Computed values

According to RPBE on r²SCAN geometries, Au on Ta's site in amorphous Ta50C25N25 (mean over sites) (remark: not checked against measurements; a learned potential made the glass; some hops don't start from their lowest state; some hops differ from the host atom's; only 1 site gave a value; sites were chosen for an easy hop of the host's atom) has a ΔE_a vs Ta self-diffusion, vacancy hop (barrier difference − binding) of -1.27 eV.
At the HSE06 on r²SCAN+rVV10 geometries level, Ca-doped polar orthorhombic Hf0.5Zr0.5O2 (Pca2₁) with Ca on 3.12% of cation sites and charge-compensating vacancies on 1.56% of O sites ((001) film, +3% biaxial strain, one Zr16Hf15CaO63 SQS, lowest-barrier unconstrained switching path found, 32 f.u.) (remark: not checked against measurements; the path passes a structure below both polar states; its saddle is one of uniform reversal) shows a ferroelectric switching energy barrier of 0.7 meV per formula unit.
According to harmonic transition-state theory on optB88-vdW//rev-vdW-DF2, the reaction CH3CH* → CH3C* + H* on Ni/Si-terminated NiSi(111) (remark: the same calculation in rev-vdW-DF2 missed its lab check on barriers) has a log₁₀ of the forward rate constant k_f (s⁻¹) at 200 °C of 2.6, a log₁₀ of the forward rate constant k_f (s⁻¹) at 300 °C of 4.5, a log₁₀ of the forward rate constant k_f (s⁻¹) at 400 °C of 5.9 and a common logarithm of the rate constant of the back reaction in s⁻¹ per site, at 300 °C and unit coverages of 3.8.
According to scalar-relativistic Hartree-Fock, a free pair of neutral iridium atoms (unrestricted formalism, lowest electronic state obtained) (remark: unlike r2SCAN's) has an excess of α over β electrons at an interatomic distance of 0.6 Å of 4, an excess of α over β electrons at an interatomic distance of 1 Å of 4, an excess of α over β electrons at an interatomic distance of 1.2 Å of 2, an excess of α over β electrons at an interatomic distance of 1.6 Å of 2, an excess of α over β electrons at an interatomic distance of 1.8 Å of 4 and an excess of α over β electrons at an interatomic distance of 2 Å of 6.
At the LAK on r²SCAN geometries level, an In atom (bonded to 6 O; 3.95 Å from the defect) at an O vacancy holding one H (charge -1; as H on metal; the missing O was bonded to 1 In, 2 Ga and 1 Zn; nearest metals Ga at 2.0 Å, Zn at 2.0 Å, Ga at 2.2 Å, In at 2.4 Å and Zn at 3.3 Å) in InGaZnO4 in the amorphous phase (remark: such values missed their lab check, which had only other elements; a learned potential made the glass; it may ionize in a larger cell; metals trap two of the electrons, and in HSE06 such forms are almost never as stable as charge +1) shows a ¹¹⁵In NQCC (C_Q) of -170 MHz.
At the ωB97M-V/SMD//B3LYP-D4 level, the aqueous-phase reaction of OH⁻ with SiHF2-SiH3 (Si cluster model) that breaks the Si-Si bond (extra explicit waters: 3, etchant: 1 M, mechanism: associative) (remark: this method missed its lab check) shows a ΔG‡ at 25 °C (maximum rise in G from the reactants or any prior minimum) of 46.4 kJ mol⁻¹ and a log₁₀(k_TST/s⁻¹) per bond (25 °C, [etchant] = 1 M) of 4.7.
According to r²SCAN+rVV10, the reaction O-[C5H13O2Si]* + MoO2Cl2 → O-MoOCl2(O[C5H13O2Si])* at a full inhibitor layer of trimethoxy(propyl)silane (bound by Si(nPr)(OMe)3 + H* → SiC5H13O2* + CH4O; 2.8 per nm²) on amorphous SiO2 film surface with an areal OH density of 4.1/nm² (slab cell with a surface area of 1.45 nm²) (remark: one patch of a glass that a learned potential made; the slab has a lower form) has a Bader charge on the reacting Si atom in the transition state of 3.19 e and a Bader charge on the reacting Mo atom in the transition state of 2.58 e.
At the HSE level, a H interstitial neighboring a vacant O site in baddeleyite-type hafnia (charge -2, spin 1/2, on the O site with 4 Hf at a mean 2.20 Å, about C1 symmetry, nucleus: O with 4 Hf at 2.11 to 2.27 Å, 2.27 Å from the atom with the most spin) (remark: the sign means little, as η is near 1) shows an electric quadrupole interaction constant eQV_zz/h of O-17 of -0.46 MHz and an EFG asymmetry parameter η of 0.98.
At the r²SCAN level, tetragonal (P42/nmc) HfO2 co-doped with Gd on 6.25% and Sc on 6.25% of the cation sites, with compensating vacancies on 3.12% of the O sites (cell and ions relaxed to zero stress, single Hf28Gd2Sc2O62 SQS cell) (remark: not checked against measurements; the tetragonal cell is distorted, and is tetragonal only on average) shows a mean high-frequency relative permittivity of 4.65.
At the r²SCAN+rVV10 level, tricarbonyl(trimethylenemethane)ruthenium adsorbed on a full inhibitor layer of (dimethylamino)trimethylsilane (bound by SiMe3(NMe2) → SiC5H14N* + ½ H2; 1.8 per nm²) on bare Pt(111) (1.67 nm² cell) (remark: it binds more strongly between the inhibitors) shows a closest C···H contact, C of the molecule to H of an inhibitor of 2.65 Å, a Δz of the precursor's Ru from the undisturbed layer's top heavy atom, positive above it of 1.6 Å and a net Bader charge of the adsorbed molecule of -0.01 e.
According to LAK + Boltzmann transport with a constant mean free path, B20 AlPd (crystal structure from r2SCAN) (remark: the same calculation in r2SCAN missed its lab check) has a normal Hall coefficient at 295 K (low field, negative for n-type conduction) of 6.77 ×10⁻¹⁰ m³/C.
According to PBEsol (partly with r²SCAN force constants) + T-matrix, La on C's site in C (Fd-3m) (charge +1) (remark: not checked against measurements; from a small supercell, whose images affect the defect strongly) has a resonant frequency of phonon–defect scattering of 5.1 THz.
According to r²SCAN-D4//PBE0-D3(BJ), the gas-phase reaction Zn(OMe)2 → ZnH(OMe) + HCHO (remark: not checked against measurements) has an enthalpy of reaction at 298 K of 104.6 kJ mol⁻¹.
According to r²SCAN, an O atom (bonded to 2 In, 1 Ga and 1 Zn at 1.89 to 2.42 Å) in non-crystalline In–Ga–Zn oxide with [In]:[Ga]:[Zn] = 5:1:3 (undefected host, quenched structure no. 4) (remark: such values missed their lab check; a learned potential made the glass) has an oxygen-17 quadrupolar coupling C_Q of 3.82 MHz and an EFG asymmetry parameter η of 0.35.
According to RPBE, the asymmetric 88° grain boundary (9 2 -1)/(-4 3 -19) in C11b WSi2 (remark: not checked against measurements) has a specific grain boundary energy of 2.08 J/m².
At the scalar-relativistic r²SCAN level, a pair of neutral Mg and Cr atoms in vacuum (lowest-energy state found, ratio of the interatomic potential to the unscreened nuclear repulsion) (remark: not checked against measurements) shows a screening function χ at an internuclear separation of 1.6 Å of 0.00265, a screening function χ at an internuclear separation of 1.8 Å of 0.00151, a screening function χ at an internuclear separation of 2 Å of 0.000752, a screening function χ at an internuclear separation of 2.2 Å of 0.000253, a screening function χ at an internuclear separation of 2.4 Å of -5.93e-05 and a screening function χ at an internuclear separation of 2.6 Å of -0.000234.
At the r²SCAN on HSE06 geometries level, an As-for-Al substitution in wurtzite aluminum nitride (charge -1, spin 1/2, about Cs symmetry, nucleus: Al with 4 N at 1.88 to 1.90 Å, 5.07 Å from the atom with the most spin, mean of 2 alike) (remark: this charge is never the stable one) shows a ²⁷Al C_Q of 1.60 MHz and a site spin magnetisation (Voronoi-cell integration) of 0.004 electrons.
At the LC-ωPBE-D3(BJ)/SMD//B3LYP-D4 with no outer waters and a literature proton hydration energy level, the aqueous speciation reaction [HfCl(OH)3(H2O)2] + Cl⁻ + H⁺ = [HfCl2(OH)2(H2O)2] + H2O (remark: not checked against measurements, and ωB97M-V/SMD's mean absolute error on binding constants is 8.1 log units) shows a base-10 logarithm of the equilibrium constant at 25 °C of 9.6.
According to PBEsol on r²SCAN geometries, the recoil ejection of Br from the surface of slab of Si(100)-(2×1) with each dimer atom capped by one H and 3.4 caps per nm² subsequently exchanged for Br (topmost Br, bonded to 1 surface Si atom, initial velocity along the outward normal, 1.18 nm² supercell, T = 0 K) (remark: the same calculation in r2SCAN missed its lab check on differences between elements' cohesive energies) has a vertical dissociation energy for removing a neutral bromine atom at fixed geometry of 3.84 eV.
According to ωB97M-V/SMD//B3LYP-D4, the second transition state in the aqueous oxidation of the Ge-Si bond of GeH2(SiH3)-SiH3 (a cluster model of SiGe) by HO2⁻ (3 further explicit waters, etchant at 1 mol/L, multistep oxidation; at this point: Ge-O forms, Ge-Si breaks and O-O breaks) has a WBI(Ge–Si_leaving) of 0.57, a net atomic charge of the germanium centre from intrinsic atomic orbitals of -0.09 e, an IAO atomic charge on the departing Si atom of 0.77 e and a Wiberg bond index of the forming Ge–O bond of 0.14.
According to RPBE//rev-vdW-DF2, SiClI adsorbed on Si/Ti-terminated C54-TiSi2(131) (axes a < b < c) (remark: the same calculation in rev-vdW-DF2 missed its lab check) has a formation energy (gas-phase reference states: HCl, SiH4, HI, H2) of -2.80 eV.
At the CCSD(T)//PBE0-D3(BJ) level, the gas-phase reaction InMe2(OiPr) → InMe(OiPr) + Me (remark: not checked against measurements) shows a bond dissociation enthalpy at 298 K of 259.7 kJ mol⁻¹.
At the HSE06 ΔSCF on r²SCAN geometries level, an In atom (neighbours O at 2.03, 2.08, 2.13 and 2.14 Å; nearest metal Zn at 2.94 Å; 2.15 Å from the defect) at an O vacancy (charge +2; the missing O was bonded to 4 In; nearest metals In at 2.1 Å, In at 2.2 Å, In at 2.4 Å, In at 2.8 Å and Zn at 3.0 Å) in amorphous indium-zinc oxide (1:2 In:Zn) (remark: not checked against measurements; a learned potential made the glass; includes a lasting rearrangement of the glass; without the cell's charged background, about 0.2 eV higher per unit of positive charge) shows a XPS chemical shift ΔE_b of the In 3d level relative to its mean in the defect-free film of 0.60 eV.
According to r²SCAN+rVV10, AlMeCl2 adsorbed on bare Ir(111) (molecular adsorption, coverage 0.98 nm⁻²) has an E_def,surf of 0.36 eV, a distortion energy of the adsorbate, E_dist,ads of 2.70 eV, a ΔE_int of the deformed adsorbate and slab of -5.39 eV and a non-local van der Waals contribution to the adsorption energy of -0.59 eV.
At the RPBE//r²SCAN+rVV10 level, the reaction N-H* + Hf(NEt2)4 → N-Hf(NEt2)3* + HNEt2 (first ligand exchange) on β-Si3N4(0001) surface with 6.0 NH2/nm² and 6.0 NH/nm² (lateral cell area of 1.50 nm²) (remark: r2SCAN+rVV10 missed its lab check on barriers; includes a rearrangement after desorption) shows an overall energy barrier including desorption (largest rise from any state to a later one) of 3.00 eV.
According to rev-vdW-DF2, the reaction MoH2(EtCp)2(g) + 2 (CH3)2NNH2(g) → Mo(s) + 2 CH3NCH2(g) + 6 C2H4(g) + 2 HCN(g) (remark: this method missed its lab check, putting depositions too far uphill) has a reaction energy (electronic) of 6.01 eV, a ΔG at 200 °C with each gas at 1 bar of -0.33 eV, a ΔG at 300 °C with each gas at 1 bar of -1.52 eV and a ΔG at 400 °C with each gas at 1 bar of -2.71 eV.
According to ωB97M-V/SMD//B3LYP-D4 with 12 explicit outer waters and a learned potential's vibrations, the aqueous conversion of [MoO3(C2H4NO2)]⁻ (trigonal bipyramidal, singlet, ligand bound by 1 O on N and 1 carbonyl O, protonated at amide N) to [MoO3(C2H4NO2)(H2O)]⁻ (octahedral, singlet, ligand bound by 1 O on N and 1 carbonyl O, protonated at amide N) (balanced by liquid water; ligand, in any protonation state: acetohydroxamate) (remark: not checked against measurements; unsure by about 10 kJ/mol) has a standard Gibbs energy change (ΔG°, 25 °C) of 9.0 kJ mol⁻¹.
According to RPBE + transition-state theory with r²SCAN vibrations, the Pd vacancy on Pd/Si-terminated Fe2P-type Pd2Si(10-10) (ideal cut, lowest-energy termination) (remark: the same calculation in r2SCAN missed its lab check on pure metals' adatoms; the vibrations may not be converged with the k-points; the crystal distorts easily, so it may depend on the cell; may be far off, as the crystal is nearly unstable) has a log10 D_defect (cm²/s) at 300 °C, ∥ [001] of -6.6, a common logarithm of the surface mass-transport product δD (cm³/s) for diffusion along [001] in stoichiometric material at 100 °C of -22.9, a common logarithm of the surface mass-transport product δD (cm³/s) for diffusion along [001] in stoichiometric material at 300 °C of -19.0 and a common logarithm of the surface mass-transport product δD (cm³/s) for diffusion along [001] in stoichiometric material at 400 °C of -17.9.
At the r²SCAN-D4//ωB97X-D3(BJ) level, the gas-phase dissociative electron attachment e⁻ + Se(OMe) → Se + OCH3⁻ (remark: not checked against measurements) shows a thermodynamic threshold (T = 0 K) of 0.94 eV.
At the r²SCAN level, substitutional S on Al sites at the (112)[1-10] symmetric tilt grain boundary of θ-phase CuAl2 (X_Al substitutional at the GB, distance to GB plane 0.5 Å, one X atom per 0.83 nm²) (remark: not checked against measurements; the solute relaxes over 1 Å off that site) shows a segregation energy relative to a substitutional site in bulk CuAl2 (negative = favorable segregation) of -0.07 eV.
According to HSE, C on O's site in beta-Ga2O3 (C2/m) (charge +3, spin 1/2, on the O site with 3 Ga at a mean 1.91 Å, about C1 symmetry, nucleus: Ga with 4 O at 1.79 to 1.94 Å, 2.67 Å from the atom with the most spin) (remark: this charge is never the stable one; the isotropic part lacks core polarization) has a ⁶⁹Ga principal hyperfine coupling constant (smallest in magnitude) of 71.4 MHz, a middle principal value of A(⁶⁹Ga) by magnitude of 71.8 MHz and a gallium-69 hyperfine parameter along the principal axis of strongest coupling of 85.8 MHz.
At the ωB97M-V//ωB97X-D3(BJ) level, the gas-phase dissociative electron attachment e⁻ + NiCpH → NiH + Cp⁻ (remark: not checked against measurements; unsure, as CCSD(T) disagrees) shows a thermodynamic threshold (T = 0 K) of 0.93 eV.